crystal & symmetry & system & method & computed widest gap near the Fermi level [eV] & computed gap between filled and empty levels [eV] \\
\hline
Al2CO & I-42d & N substituting for O, 1 in 8 & HSE06 & 2.817 & 0.000 \\